At the DFT (r2SCAN) level, Si on Hf's site next to Si on Hf's site in HfO2 (space group Pca21) (charge -2, C1 symmetry, local vibrational mode: the 5th highest of 7) (remark: its lab check passed, but had no case like this; may lie within the host's longitudinal optical band) shows a harmonic vibrational frequency of 816 cm⁻¹, an ω$_{harm}$ (both defect Si atoms as ³⁰Si instead of ²⁸Si) of 814 cm⁻¹ and a harmonic wavenumber ν̃ with a nearby oxygen-16 atom replaced by oxygen-18 of 811 cm⁻¹.
At the r2SCAN+rVV10 level, a loss peak (mostly the O-H stretch of hydrogen-bonded OH bonded to Si; the lower in wavenumber of 2 such) in the infrared difference spectrum (after less before, reacting groups only, field normal to the surface, 20 cm-1 line width) of the step Hf-O-H* + TiCl4 → Hf-O-TiCl3* + HCl (earlier: HfCl4 binds at O-H and loses Cl as HCl, then H2O replaces the grafted group's Cl with OH, releasing HCl (three times)) on α-cristobalite SiO2(101) with 4.9 single silanols per nm² (1.6 nm² cell) (remark: such values missed their lab check in r2SCAN+rVV10; the product may have lower forms) shows a harmonic frequency of 3331 cm⁻¹.
At the DFT-PBEsol level, the band of the antisymmetric N-H stretch of weakly hydrogen-bonded NH2 bonded to Hf and Si (one mode per cell) at the reacting site after the step N-Hf(NH2)(NEtMe)2* + NH3 → N-Hf(NH2)2(NEtMe)* + HNEtMe (earlier: Hf(NEtMe)4 binds at N-H and loses NEtMe as HNEtMe, then NH3 replaces the grafted group's NEtMe with NH2, releasing HNEtMe) on β-Si$_{3}$N$_{4}$(0001) with NH$_{2}$ and NH coverages of 6.0 and 6.0 nm⁻² (cell area 1.5 nm²) (remark: such values missed their lab check in r2SCAN+rVV10; the product may have lower forms) shows a harmonic frequency of 3446 cm⁻¹.
According to r2SCAN+rVV10, the band of the antisymmetric C-H stretch of CH3 bonded to O (2 modes per cell) at the reacting site before the step OMe* → H2C=O* + H* (earlier: OMe is adsorbed alone) on bare Ru(0001) (1.0 nm² cell) (remark: such values missed their lab check in r2SCAN+rVV10) has a mean harmonic wavenumber weighted by IR intensity of 3096 cm⁻¹, an anharmonic vibrational frequency in the Morse approximation of 2964 cm⁻¹ and an ω$_{harm}$ (D in place of H) of 2298 cm⁻¹.
At the DFT-PBEsol level, the band of the wag of H bonded to two B (mixed with the motion of the slab's own bonds; Si-B stretch of BH bonded to B and Si; the lower in wavenumber of 2 such; one mode per cell) at the reacting site after the step Si-H* + B2H6 → Si-B2H5* + H2 on H-passivated Si(100)-2×1 surface made up of H–Si–Si–H dimers (cell area 1.2 nm²) (remark: the product may have lower forms) shows a harmonic frequency of 456 cm⁻¹.